Relaxed structures from a DFT study of interstitial B at the Si core of the basal 90° Shockley partial in SiC (P63mc)

They can include metastable forms and reference structures, such as a clean host or a free molecule. Learned potentials proposed many of the starting structures, and made any amorphous part.

The defect in the dipole's cell (BC448Si448, charge -1), relaxed in r2SCAN:
897
Lattice="19.5527 -20.1928 -1.5565 17.7566 20.1928 1.5522 0 0 12.3107" pbc="T T T"
C 8.893 -5.504 -0.066
C 17.58 -17.969 -0.009
Si 19.368 -17.344 -0.007
C 19.452 -15.45 -0.01
Si 15.933 -14.801 -0.011
Si 21.24 -14.823 -0.012
C 15.968 -12.909 -0.012
C 21.283 -12.92 -0.015
Si 14.203 -12.281 -0.014
Si 19.511 -12.288 -0.014
Si 24.853 -12.308 -0.023
C 14.205 -10.405 -0.015
C 19.523 -10.395 -0.015
C 24.868 -10.398 -0.018
Si 12.43 -9.794 -0.017
Si 17.745 -9.767 -0.014
Si 28.436 -9.766 -0.02
Si 23.089 -9.749 -0.016
C 12.415 -7.919 -0.022
C 17.726 -7.873 -0.014
C 23.086 -7.837 -0.014
C 28.451 -7.843 -0.013
Si 8.886 -7.353 -0.039
Si 14.175 -7.285 -0.015
Si 19.497 -7.237 -0.014
Si 24.872 -7.185 -0.015
Si 30.247 -7.226 -0.014
C 14.134 -5.408 -0.012
C 19.445 -5.347 -0.013
C 24.855 -5.272 -0.013
C 30.288 -5.327 -0.01
Si 10.648 -4.889 -0.023
Si 5.412 -4.811 -0.024
Si 15.88 -4.749 -0.01
Si 21.214 -4.697 -0.016
Si 32.101 -4.711 -0.009
Si 26.657 -4.602 0.015
C 10.655 -3.058 -0.012
C 5.494 -2.925 -0.021
C 15.776 -2.858 -0.003
C 21.092 -2.804 -0.018
C 32.205 -2.815 -0.005
Si 13.991 -2.256 -0.001
Si 3.794 -2.238 0.009
Si 19.271 -2.194 -0.01
Si 30.42 -2.15 -0.021
Si 24.7 -2.062 -0.025
C 13.781 -0.369 0.024
C 19.039 -0.31 -0.004
C 30.763 -0.263 0.001
C 36.017 -0.308 -0.001
C 26.634 -2.669 0.065
C 4.057 -0.345 0.071
Si 5.933 0.243 0.121
Si 11.989 0.226 0.067
Si 27.253 0.552 0.283
Si 9.405 0.202 1.199
C 8.075 -3.028 1.36
Si 25.097 0.529 1.389
C 8.964 2.093 1.41
C 20.231 -17.981 1.536
Si 22.038 -17.362 1.537
C 22.117 -15.466 1.528
C 16.803 -15.436 1.528
Si 23.917 -14.85 1.52
Si 18.58 -14.81 1.527
C 13.323 -12.887 1.526
C 18.622 -12.913 1.525
C 23.953 -12.939 1.518
Si 16.855 -12.284 1.525
Si 22.178 -12.293 1.522
C 11.549 -10.412 1.523
C 16.861 -10.4 1.524
C 22.194 -10.392 1.523
C 27.541 -10.413 1.518
Si 9.774 -9.807 1.519
Si 15.085 -9.78 1.524
Si 20.412 -9.758 1.525
Si 25.763 -9.752 1.52
C 9.768 -7.942 1.507
C 15.067 -7.896 1.522
C 20.399 -7.858 1.525
C 25.769 -7.831 1.524
Si 11.533 -7.327 1.522
Si 16.829 -7.257 1.525
Si 22.178 -7.216 1.524
Si 27.559 -7.189 1.528
C 6.26 -5.454 1.513
C 11.513 -5.466 1.526
C 16.778 -5.372 1.528
C 22.133 -5.321 1.524
C 27.574 -5.276 1.539
Si 8.033 -4.877 1.454
Si 13.246 -4.789 1.526
Si 18.534 -4.724 1.527
Si 23.912 -4.654 1.518
Si 29.4 -4.667 1.529
C 2.895 -2.871 1.54
C 13.17 -2.899 1.538
C 18.415 -2.832 1.529
C 23.8 -2.759 1.508
C 29.478 -2.77 1.536
Si 6.376 -2.358 1.524
Si 11.399 -2.313 1.522
Si 16.613 -2.217 1.537
Si 21.954 -2.164 1.52
Si 33.14 -2.186 1.536
C 21.666 -0.286 1.531
C 33.4 -0.293 1.532
Si 19.879 0.33 1.539
Si 35.179 0.329 1.539
Si 29.954 0.373 1.538
C 14.375 2.175 1.546
C 19.708 2.225 1.539
C 24.896 2.392 1.535
Si 5.179 2.797 1.543
Si 10.749 2.755 1.512
Si 16.146 2.82 1.542
Si 21.451 2.873 1.537
Si 31.849 2.883 1.545
C 5.246 4.697 1.533
C 10.684 4.656 1.527
C 16.061 4.711 1.538
C 21.383 4.76 1.541
C 31.916 4.773 1.543
Si 7.054 5.307 1.506
Si 12.466 5.312 1.535
Si 17.832 5.356 1.538
Si 23.135 5.418 1.548
Si 28.417 5.453 1.544
C 7.076 7.227 1.523
C 12.442 7.221 1.537
C 17.795 7.251 1.538
C 23.111 7.296 1.544
C 28.422 7.321 1.539
Si 10.654 7.849 1.534
Si 16.011 7.868 1.539
Si 21.336 7.893 1.54
Si 26.647 7.916 1.542
C 10.661 9.764 1.538
C 16.008 9.761 1.54
C 21.327 9.771 1.538
C 26.644 9.779 1.534
Si 14.231 10.396 1.54
Si 19.557 10.398 1.539
Si 24.868 10.386 1.535
C 14.257 12.3 1.544
C 19.574 12.288 1.541
C 24.868 12.253 1.531
Si 16.044 12.925 1.544
Si 21.349 12.9 1.539
C 16.105 14.818 1.548
C 21.393 14.782 1.541
Si 17.898 15.448 1.548
Si 27.685 -2.081 1.582
C 11.154 -0.424 1.589
C 1.349 -0.318 1.553
C 16.384 -0.332 1.555
Si 3.153 0.302 1.568
Si 14.566 0.282 1.58
C 3.352 2.194 1.551
C 30.076 2.278 1.555
Si 26.64 2.994 1.585
C 26.654 4.854 1.565
C 18.014 17.343 1.556
Si 16.265 17.989 1.555
C 28.175 -0.229 1.72
C 6.746 -0.522 1.757
C 8.278 -0.528 2.47
Si 8.811 -2.358 2.903
Si 8.886 -7.34 3.042
C 8.882 -5.479 3.017
Si 10.622 -4.833 3.046
Si 24.687 -2.106 3.029
C 30.832 -0.254 3.044
C 24.382 -0.228 2.994
Si 22.542 0.363 3.04
Si 7.939 2.718 2.969
C 7.951 4.639 3.023
C 17.572 -17.968 3.07
Si 19.362 -17.343 3.071
C 19.449 -15.449 3.067
Si 15.944 -14.787 3.067
Si 21.238 -14.822 3.065
C 15.975 -12.901 3.066
C 21.281 -12.92 3.062
Si 14.206 -12.282 3.066
Si 19.51 -12.288 3.064
Si 24.854 -12.31 3.055
C 14.207 -10.408 3.064
C 19.522 -10.395 3.064
C 24.869 -10.399 3.059
Si 12.433 -9.798 3.061
Si 17.744 -9.768 3.064
Si 23.088 -9.752 3.062
Si 28.436 -9.764 3.06
C 12.421 -7.929 3.056
C 17.725 -7.875 3.064
C 23.083 -7.841 3.063
C 28.45 -7.838 3.068
Si 14.177 -7.287 3.06
Si 19.496 -7.239 3.064
Si 24.866 -7.191 3.061
Si 30.243 -7.213 3.072
C 14.137 -5.409 3.061
C 19.443 -5.35 3.065
C 24.842 -5.282 3.06
C 30.276 -5.299 3.083
Si 5.413 -4.817 3.062
Si 15.879 -4.748 3.067
Si 21.211 -4.701 3.063
Si 32.099 -4.705 3.074
Si 26.635 -4.615 3.06
C 5.5 -2.939 3.071
C 10.578 -2.938 3.053
C 15.772 -2.855 3.074
C 21.089 -2.811 3.061
C 32.198 -2.81 3.083
C 26.583 -2.683 3.057
Si 3.789 -2.248 3.08
Si 13.982 -2.25 3.082
Si 19.27 -2.197 3.068
Si 30.425 -2.118 3.074
C 13.694 -0.369 3.136
C 3.974 -0.349 3.111
C 19.034 -0.314 3.071
C 36.018 -0.306 3.088
Si 5.766 0.24 3.145
Si 0.51 0.319 3.1
Si 17.239 0.31 3.083
Si 32.573 0.352 3.068
C 6.066 2.131 3.066
C 11.657 2.117 3.083
C 17.06 2.204 3.078
C 32.707 2.249 3.081
C 22.339 2.253 3.074
C 27.515 2.381 3.131
Si 13.448 2.78 3.086
Si 18.814 2.845 3.075
Si 24.058 2.931 3.085
Si 34.48 2.866 3.08
Si 29.267 2.99 3.088
C 13.372 4.678 3.076
C 18.731 4.733 3.076
C 24.019 4.808 3.091
C 29.293 4.847 3.079
Si 9.756 5.276 3.061
Si 15.152 5.333 3.078
Si 20.491 5.379 3.077
Si 31.064 5.429 3.081
Si 25.773 5.45 3.096
C 9.757 7.203 3.071
C 15.12 7.235 3.077
C 20.457 7.268 3.077
C 25.764 7.318 3.084
Si 7.977 7.861 3.066
Si 13.332 7.855 3.078
Si 18.679 7.88 3.077
Si 23.989 7.91 3.08
Si 29.307 7.915 3.079
C 13.335 9.759 3.08
C 18.672 9.766 3.078
C 23.983 9.777 3.075
Si 11.557 10.409 3.08
Si 16.899 10.397 3.079
Si 22.211 10.394 3.077
C 11.579 12.325 3.087
C 16.923 12.294 3.082
C 22.219 12.274 3.077
Si 13.374 12.94 3.085
Si 18.702 12.918 3.082
Si 23.993 12.87 3.07
C 13.428 14.836 3.09
C 18.76 14.807 3.085
Si 20.543 15.428 3.083
Si 15.234 15.459 3.089
C 15.349 17.356 3.095
Si 18.917 17.978 3.095
Si 11.818 0.217 3.183
Si 27.866 0.564 3.411
Si 8.339 0.212 4.291
C 8.061 -3.007 4.493
Si 29.962 0.531 4.487
C 8.793 2.08 4.5
C 20.226 -17.98 4.61
Si 22.033 -17.36 4.612
C 22.115 -15.465 4.603
C 16.799 -15.439 4.607
Si 18.578 -14.812 4.607
Si 23.916 -14.849 4.595
C 13.32 -12.895 4.605
C 18.621 -12.915 4.604
C 23.952 -12.938 4.594
Si 16.854 -12.285 4.606
Si 22.177 -12.294 4.6
C 11.55 -10.413 4.6
C 16.861 -10.4 4.604
C 22.193 -10.393 4.601
C 27.54 -10.415 4.594
Si 9.774 -9.809 4.594
Si 15.085 -9.779 4.603
Si 20.412 -9.759 4.603
Si 25.763 -9.752 4.598
C 9.769 -7.945 4.58
C 15.066 -7.894 4.601
C 20.398 -7.859 4.603
C 25.766 -7.829 4.602
Si 11.532 -7.325 4.586
Si 16.829 -7.258 4.603
Si 22.177 -7.218 4.602
Si 27.552 -7.18 4.605
C 6.261 -5.461 4.595
C 11.511 -5.46 4.579
C 16.777 -5.372 4.605
C 22.133 -5.321 4.602
C 27.545 -5.248 4.613
Si 8.024 -4.868 4.553
Si 13.253 -4.801 4.6
Si 18.534 -4.725 4.605
Si 23.914 -4.661 4.599
Si 29.349 -4.609 4.605
C 2.898 -2.865 4.621
C 13.184 -2.92 4.609
C 18.415 -2.834 4.607
C 23.815 -2.759 4.591
C 29.348 -2.634 4.605
Si 11.418 -2.366 4.623
Si 6.38 -2.299 4.607
Si 16.614 -2.218 4.612
Si 21.956 -2.166 4.596
Si 33.138 -2.181 4.614
C 1.363 -0.318 4.648
C 16.396 -0.333 4.619
C 21.683 -0.287 4.576
C 33.372 -0.288 4.623
Si 14.59 0.284 4.636
Si 19.884 0.329 4.598
Si 35.163 0.332 4.626
Si 25.095 0.391 4.583
C 3.365 2.188 4.635
C 14.39 2.178 4.619
C 19.708 2.223 4.611
C 24.943 2.294 4.62
C 30.131 2.385 4.622
Si 10.68 2.682 4.596
Si 5.199 2.782 4.627
Si 16.153 2.823 4.616
Si 21.452 2.869 4.609
Si 31.883 2.928 4.621
C 10.651 4.616 4.607
C 5.253 4.687 4.614
C 16.065 4.713 4.615
C 21.382 4.757 4.613
C 26.652 4.841 4.637
C 31.935 4.803 4.619
Si 7.061 5.293 4.585
Si 12.449 5.292 4.612
Si 17.833 5.357 4.614
Si 23.131 5.422 4.616
Si 28.418 5.444 4.627
C 7.079 7.219 4.601
C 12.434 7.21 4.614
C 17.795 7.252 4.616
C 23.108 7.298 4.616
C 28.422 7.315 4.62
Si 10.651 7.849 4.611
Si 16.012 7.868 4.616
Si 21.335 7.895 4.616
Si 26.648 7.917 4.619
C 10.659 9.764 4.616
C 16.008 9.762 4.617
C 21.327 9.772 4.615
C 26.644 9.778 4.611
Si 14.232 10.398 4.618
Si 19.557 10.398 4.617
Si 24.869 10.389 4.612
C 14.259 12.303 4.622
C 19.574 12.288 4.62
C 24.87 12.259 4.608
Si 16.046 12.926 4.622
Si 21.349 12.9 4.617
C 16.106 14.819 4.626
C 21.393 14.78 4.619
Si 17.899 15.449 4.626
C 18.016 17.346 4.634
Si 16.265 17.99 4.635
Si 27.379 -2.064 4.652
C 6.595 -0.403 4.686
Si 3.181 0.298 4.67
Si 26.654 2.979 4.654
C 11.024 -0.537 4.832
C 26.87 -0.23 4.76
C 9.483 -0.556 5.51
Si 8.977 -2.388 5.968
C 17.568 -17.97 6.148
Si 19.361 -17.346 6.15
C 19.449 -15.452 6.146
Si 15.931 -14.803 6.146
Si 21.238 -14.824 6.144
C 15.967 -12.911 6.143
C 21.282 -12.921 6.14
Si 14.202 -12.283 6.144
Si 19.51 -12.289 6.143
Si 24.852 -12.309 6.132
C 14.205 -10.407 6.141
C 19.522 -10.396 6.142
C 24.867 -10.399 6.137
Si 12.43 -9.794 6.138
Si 17.744 -9.767 6.143
Si 23.087 -9.752 6.14
Si 28.436 -9.766 6.133
C 12.415 -7.919 6.133
C 17.725 -7.874 6.142
C 23.081 -7.842 6.141
C 28.45 -7.842 6.136
Si 8.886 -7.353 6.117
Si 14.175 -7.286 6.14
Si 19.496 -7.239 6.143
Si 24.865 -7.193 6.142
Si 30.242 -7.214 6.132
C 8.893 -5.504 6.089
C 14.134 -5.408 6.143
C 19.443 -5.349 6.144
C 24.837 -5.284 6.146
C 30.273 -5.299 6.128
Si 10.648 -4.889 6.133
Si 5.413 -4.811 6.132
Si 15.88 -4.75 6.145
Si 21.212 -4.7 6.142
Si 32.091 -4.697 6.141
C 10.655 -3.058 6.143
C 5.495 -2.925 6.135
C 21.092 -2.807 6.14
C 32.175 -2.793 6.139
Si 19.27 -2.196 6.145
Si 30.385 -2.115 6.131
C 19.039 -0.312 6.144
C 24.233 -0.249 6.107
C 30.654 -0.223 6.1
Si 22.481 0.356 6.127
Si 32.493 0.362 6.135
C 11.684 2.118 6.138
C 22.33 2.254 6.144
Si 7.95 2.722 6.088
Si 13.46 2.792 6.149
Si 24.05 2.942 6.142
C 7.955 4.643 6.123
C 24.015 4.814 6.147
Si 9.756 5.279 6.141
C 9.757 7.205 6.148
Si 7.977 7.861 6.142
Si 23.994 12.867 6.149
Si 26.63 -4.623 6.174
C 15.776 -2.859 6.152
C 26.571 -2.691 6.221
Si 13.991 -2.256 6.155
Si 3.795 -2.238 6.165
Si 24.647 -2.108 6.165
C 13.78 -0.369 6.179
C 4.058 -0.345 6.228
C 36.006 -0.306 6.163
Si 11.989 0.226 6.223
Si 0.496 0.321 6.174
Si 17.232 0.31 6.159
C 6.097 2.14 6.182
C 17.057 2.203 6.156
C 32.692 2.25 6.16
C 27.494 2.365 6.206
Si 18.813 2.843 6.151
Si 29.256 2.94 6.173
Si 34.473 2.862 6.162
C 13.377 4.684 6.152
C 18.731 4.732 6.152
C 29.285 4.816 6.167
Si 15.155 5.336 6.152
Si 20.491 5.378 6.152
Si 31.056 5.417 6.16
Si 25.77 5.455 6.165
C 15.121 7.237 6.154
C 20.457 7.268 6.154
C 25.763 7.32 6.158
Si 13.333 7.855 6.152
Si 18.679 7.88 6.155
Si 23.988 7.911 6.154
Si 29.308 7.915 6.157
C 13.335 9.758 6.154
C 18.672 9.766 6.156
C 23.983 9.778 6.151
Si 11.558 10.408 6.154
Si 16.899 10.397 6.157
Si 22.211 10.394 6.154
C 11.582 12.322 6.159
C 16.924 12.295 6.16
C 22.219 12.274 6.155
Si 13.375 12.942 6.161
Si 18.703 12.918 6.159
C 13.429 14.839 6.166
C 18.76 14.808 6.163
Si 20.544 15.431 6.162
Si 15.233 15.461 6.165
C 15.346 17.359 6.171
Si 18.919 17.979 6.177
Si 5.933 0.243 6.277
Si 27.152 0.543 6.461
Si 9.405 0.202 7.354
C 8.075 -3.028 7.515
Si 8.033 -4.877 7.609
Si 25.056 0.552 7.591
C 8.964 2.093 7.566
C 20.228 -17.982 7.69
Si 22.036 -17.363 7.692
C 22.116 -15.467 7.684
C 16.797 -15.441 7.685
Si 23.917 -14.851 7.675
Si 18.576 -14.813 7.684
C 13.322 -12.894 7.683
C 18.62 -12.916 7.681
C 23.952 -12.939 7.674
Si 16.852 -12.288 7.682
Si 22.178 -12.294 7.678
C 11.55 -10.413 7.678
C 16.86 -10.402 7.681
C 22.193 -10.393 7.679
C 27.541 -10.414 7.672
Si 9.774 -9.808 7.675
Si 15.085 -9.781 7.68
Si 20.412 -9.759 7.681
Si 25.763 -9.754 7.676
C 9.768 -7.943 7.663
C 15.067 -7.896 7.678
C 20.398 -7.859 7.681
C 25.768 -7.834 7.679
Si 11.533 -7.327 7.678
Si 16.829 -7.258 7.681
Si 22.176 -7.217 7.681
Si 27.559 -7.196 7.68
C 6.26 -5.455 7.668
C 11.513 -5.466 7.681
C 16.778 -5.372 7.683
C 22.131 -5.323 7.682
C 27.574 -5.289 7.684
Si 13.246 -4.789 7.681
Si 18.534 -4.724 7.683
Si 23.91 -4.659 7.689
Si 29.397 -4.672 7.684
C 2.894 -2.871 7.696
C 13.17 -2.899 7.693
C 18.416 -2.831 7.685
C 23.795 -2.764 7.698
C 29.469 -2.773 7.686
Si 6.376 -2.358 7.679
Si 11.399 -2.313 7.678
Si 16.613 -2.217 7.693
Si 21.95 -2.165 7.685
Si 33.12 -2.183 7.687
Si 27.67 -2.118 7.73
C 11.154 -0.424 7.744
C 1.348 -0.318 7.709
C 16.384 -0.332 7.709
C 21.659 -0.286 7.669
C 33.333 -0.288 7.683
Si 3.153 0.302 7.723
Si 14.566 0.282 7.734
Si 19.874 0.331 7.684
Si 35.145 0.331 7.694
Si 29.917 0.384 7.702
C 3.351 2.194 7.706
C 14.375 2.175 7.701
C 19.706 2.225 7.687
C 30.071 2.276 7.711
C 24.887 2.41 7.698
Si 5.179 2.796 7.698
Si 10.749 2.755 7.667
Si 16.146 2.82 7.696
Si 21.449 2.873 7.684
Si 31.844 2.882 7.703
Si 26.633 3.025 7.726
C 5.246 4.696 7.689
C 10.684 4.656 7.682
C 16.061 4.711 7.693
C 21.383 4.76 7.689
C 31.913 4.771 7.7
C 26.65 4.87 7.712
Si 7.053 5.307 7.661
Si 12.466 5.312 7.691
Si 17.832 5.356 7.692
Si 23.132 5.421 7.69
Si 28.421 5.45 7.704
C 7.076 7.227 7.678
C 12.442 7.221 7.692
C 17.795 7.251 7.693
C 23.11 7.298 7.691
C 28.424 7.318 7.697
Si 10.653 7.848 7.688
Si 16.011 7.868 7.694
Si 21.335 7.894 7.692
Si 26.648 7.916 7.697
C 10.66 9.763 7.691
C 16.008 9.761 7.695
C 21.327 9.772 7.693
C 26.645 9.779 7.688
Si 14.231 10.397 7.695
Si 19.557 10.398 7.695
Si 24.868 10.386 7.69
C 14.259 12.301 7.698
C 19.575 12.288 7.697
C 24.869 12.253 7.687
Si 16.045 12.926 7.699
Si 21.35 12.901 7.694
C 16.105 14.82 7.703
C 21.394 14.782 7.696
Si 17.897 15.449 7.703
C 18.012 17.345 7.711
Si 16.261 17.991 7.711
C 28.165 -0.254 7.78
C 6.747 -0.523 7.912
C 8.279 -0.528 8.626
Si 8.811 -2.358 9.058
Si 7.939 2.718 9.124
C 17.57 -17.971 9.224
Si 19.36 -17.345 9.226
C 19.448 -15.451 9.222
Si 15.935 -14.799 9.224
Si 21.237 -14.823 9.22
C 15.971 -12.909 9.222
C 21.281 -12.92 9.218
Si 14.204 -12.285 9.222
Si 19.509 -12.288 9.22
Si 24.855 -12.311 9.21
C 14.207 -10.41 9.219
C 19.522 -10.396 9.22
C 24.869 -10.4 9.215
Si 12.433 -9.799 9.216
Si 17.744 -9.768 9.22
Si 23.089 -9.751 9.217
Si 28.436 -9.766 9.214
C 12.421 -7.929 9.211
C 17.725 -7.875 9.22
C 23.085 -7.841 9.219
C 28.451 -7.844 9.221
Si 8.886 -7.341 9.197
Si 14.177 -7.287 9.215
Si 19.496 -7.238 9.22
Si 24.87 -7.191 9.219
Si 30.247 -7.227 9.219
C 8.882 -5.48 9.172
C 14.137 -5.409 9.216
C 19.443 -5.349 9.222
C 24.851 -5.283 9.219
C 30.286 -5.329 9.223
Si 5.413 -4.817 9.218
Si 10.622 -4.833 9.201
Si 15.879 -4.748 9.222
Si 21.212 -4.699 9.222
Si 32.098 -4.711 9.225
Si 26.654 -4.625 9.214
C 5.5 -2.94 9.226
C 10.578 -2.938 9.208
C 15.773 -2.854 9.229
C 21.088 -2.807 9.223
C 32.199 -2.813 9.231
C 26.63 -2.711 9.203
Si 3.789 -2.248 9.235
Si 13.982 -2.25 9.237
Si 19.27 -2.194 9.225
Si 30.416 -2.151 9.248
Si 24.722 -2.073 9.221
C 19.033 -0.311 9.222
C 30.728 -0.257 9.249
C 36.005 -0.307 9.234
C 24.302 -0.205 9.156
Si 17.239 0.311 9.236
Si 32.515 0.347 9.24
Si 22.501 0.367 9.192
C 6.066 2.13 9.221
C 11.658 2.117 9.238
C 17.059 2.205 9.232
C 32.689 2.241 9.241
C 22.319 2.262 9.223
Si 13.448 2.78 9.241
Si 18.814 2.845 9.228
Si 34.468 2.86 9.239
Si 24.026 2.97 9.236
C 7.951 4.639 9.178
C 13.373 4.678 9.232
C 18.732 4.733 9.23
C 24.008 4.835 9.236
C 29.291 4.826 9.241
Si 9.756 5.276 9.216
Si 15.153 5.333 9.233
Si 20.492 5.38 9.23
Si 31.058 5.419 9.24
C 9.757 7.203 9.226
C 15.121 7.235 9.233
C 20.458 7.269 9.231
C 25.763 7.322 9.239
Si 7.977 7.861 9.22
Si 13.333 7.855 9.233
Si 18.68 7.88 9.232
Si 23.988 7.911 9.233
Si 29.308 7.913 9.236
C 13.335 9.758 9.234
C 18.672 9.767 9.233
C 23.982 9.777 9.23
Si 11.557 10.409 9.23
Si 16.899 10.397 9.234
Si 22.21 10.394 9.232
C 11.578 12.325 9.23
C 16.923 12.295 9.237
C 22.219 12.274 9.232
Si 13.373 12.942 9.234
Si 18.702 12.918 9.237
Si 23.993 12.87 9.226
C 13.424 14.841 9.236
C 18.759 14.807 9.24
Si 20.543 15.428 9.238
Si 15.229 15.463 9.24
C 15.336 17.362 9.244
C 13.696 -0.368 9.291
C 3.975 -0.35 9.265
Si 5.766 0.24 9.3
Si 11.819 0.217 9.339
Si 0.503 0.319 9.25
Si 27.479 0.571 9.289
C 27.496 2.409 9.262
Si 29.26 2.958 9.252
Si 25.768 5.457 9.251
Si 18.916 17.978 9.25
Si 8.34 0.212 10.447
C 8.06 -3.007 10.648
Si 23.916 -14.849 10.75
C 23.952 -12.938 10.749
Si 9.774 -9.809 10.749
C 9.769 -7.945 10.736
Si 11.532 -7.325 10.741
C 6.261 -5.461 10.75
C 11.511 -5.46 10.734
Si 8.024 -4.868 10.708
C 21.662 -0.281 10.738
Si 24.991 0.509 10.747
C 8.793 2.08 10.656
Si 7.061 5.293 10.74
C 20.229 -17.98 10.763
Si 22.034 -17.36 10.766
C 22.116 -15.464 10.758
C 16.8 -15.441 10.763
Si 18.578 -14.813 10.762
C 13.32 -12.896 10.761
C 18.621 -12.915 10.76
Si 16.853 -12.287 10.76
Si 22.178 -12.293 10.755
C 11.55 -10.413 10.755
C 16.86 -10.401 10.759
C 22.194 -10.392 10.757
C 27.541 -10.415 10.75
Si 15.085 -9.779 10.757
Si 20.413 -9.757 10.758
Si 25.764 -9.752 10.754
C 15.066 -7.894 10.756
C 20.401 -7.856 10.758
C 25.77 -7.831 10.757
Si 16.829 -7.257 10.758
Si 22.181 -7.212 10.758
Si 27.556 -7.182 10.761
C 16.777 -5.371 10.761
C 22.142 -5.315 10.758
C 27.565 -5.261 10.769
Si 13.252 -4.8 10.755
Si 18.534 -4.723 10.761
Si 29.39 -4.658 10.762
Si 23.928 -4.647 10.756
C 2.897 -2.865 10.775
C 13.184 -2.92 10.765
C 18.414 -2.831 10.764
C 29.434 -2.765 10.765
C 23.83 -2.747 10.75
Si 11.418 -2.366 10.778
Si 6.38 -2.299 10.762
Si 16.615 -2.217 10.768
Si 21.964 -2.156 10.754
Si 33.139 -2.19 10.769
Si 27.527 -2.056 10.79
C 6.595 -0.403 10.842
C 1.363 -0.318 10.797
C 16.398 -0.332 10.775
B 26.68 -0.273 10.787
C 33.369 -0.295 10.77
Si 3.18 0.297 10.822
Si 14.591 0.285 10.792
Si 19.874 0.331 10.756
Si 35.159 0.329 10.774
Si 29.934 0.437 10.809
C 3.365 2.188 10.789
C 14.391 2.178 10.774
C 19.701 2.226 10.767
C 30.093 2.315 10.789
C 24.877 2.379 10.77
Si 10.68 2.682 10.751
Si 5.199 2.782 10.781
Si 16.154 2.823 10.772
Si 21.443 2.875 10.766
Si 31.855 2.898 10.782
Si 26.624 2.974 10.812
C 10.651 4.616 10.762
C 5.253 4.686 10.768
C 16.066 4.713 10.77
C 21.381 4.762 10.77
C 26.648 4.842 10.788
C 31.922 4.782 10.778
Si 12.449 5.292 10.768
Si 17.835 5.357 10.77
Si 23.128 5.43 10.775
Si 28.415 5.439 10.782
C 7.079 7.219 10.756
C 12.435 7.21 10.769
C 17.796 7.252 10.771
C 23.107 7.304 10.773
C 28.422 7.312 10.775
Si 10.652 7.849 10.766
Si 16.012 7.868 10.771
Si 21.334 7.896 10.771
Si 26.648 7.915 10.776
C 10.66 9.764 10.769
C 16.008 9.762 10.772
C 21.326 9.773 10.771
C 26.644 9.777 10.767
Si 14.231 10.398 10.772
Si 19.556 10.399 10.772
Si 24.869 10.387 10.768
C 14.257 12.303 10.774
C 19.573 12.288 10.775
C 24.87 12.257 10.764
Si 16.044 12.927 10.775
Si 21.348 12.9 10.772
C 16.103 14.82 10.778
C 21.393 14.78 10.775
Si 17.897 15.449 10.78
C 18.011 17.347 10.787
Si 16.259 17.99 10.786
C 11.024 -0.537 10.988
C 28.248 -0.123 10.969
C 9.483 -0.556 11.665
Si 8.977 -2.388 12.123
Si 7.95 2.722 12.243
C 24.191 -0.217 12.264
Si 0.501 0.32 12.324
Si 17.232 0.31 12.318
Si 32.542 0.345 12.316
Si 22.461 0.368 12.292
C 6.097 2.14 12.337
C 11.684 2.118 12.294
C 17.057 2.204 12.314
C 32.696 2.241 12.317
C 22.315 2.264 12.306
Si 13.46 2.792 12.305
Si 18.814 2.843 12.31
Si 29.241 2.937 12.33
Si 34.474 2.86 12.317
Si 24.029 2.966 12.31
C 7.955 4.643 12.278
C 13.378 4.684 12.307
C 18.732 4.732 12.31
C 24.009 4.831 12.315
C 29.285 4.815 12.321
Si 9.756 5.28 12.296
Si 15.156 5.336 12.307
Si 20.492 5.378 12.311
Si 25.772 5.448 12.327
Si 31.053 5.415 12.316
C 9.758 7.206 12.303
C 15.122 7.237 12.309
C 20.458 7.268 12.311
C 25.764 7.316 12.316
Si 7.977 7.861 12.298
Si 13.334 7.854 12.307
Si 18.68 7.88 12.311
Si 23.989 7.908 12.313
Si 29.307 7.914 12.311
C 13.337 9.757 12.309
C 18.671 9.766 12.311
C 23.983 9.776 12.308
Si 11.559 10.405 12.31
Si 16.898 10.397 12.312
Si 22.211 10.393 12.31
C 11.583 12.316 12.314
C 16.922 12.295 12.314
C 22.219 12.273 12.31
Si 13.375 12.938 12.315
Si 18.702 12.918 12.314
Si 23.994 12.867 12.305
C 13.431 14.834 12.319
C 18.759 14.808 12.317
Si 20.543 15.43 12.316
Si 15.233 15.459 12.32
C 15.349 17.356 12.325
Si 18.918 17.979 12.33
C 27.479 2.39 12.363
